Task: estimate the r2SCANh result for ordered HgTe$_{0.75}$Se$_{0.25}$ (P$\bar{4}$3m) (remark: doubtful: it includes the strain energy of another functional's geometry).
Answer: energy of mixing from HgSe and HgTe in the F-43m structure 8.079 meV/atom